Computed values

PuCoSn (space group P-62m, hexagonal) was studied in r2SCAN, where its states at Fermi level with spin-orbit coupling equals 0.85 per eV per atom. Within r2SCAN, La2Pt6Si (space group P-3m1, trigonal) is found to have a states at Fermi level with spin-orbit coupling of 0.39 per eV per atom and a cohesive energy with spin-orbit coupling of 5.84 eV/atom. Within r2SCAN, NiTa8C4S8 (space group R-3m, rhombohedral) is found to have a states at Fermi level with spin-orbit coupling of 0.21 per eV per atom and a cohesive energy with spin-orbit coupling of 6.65 eV/atom. BaMgSn6 (space group P4/mmm, tetragonal) was studied in r2SCAN, where its states at Fermi level with spin-orbit coupling equals 0.56 per eV per atom.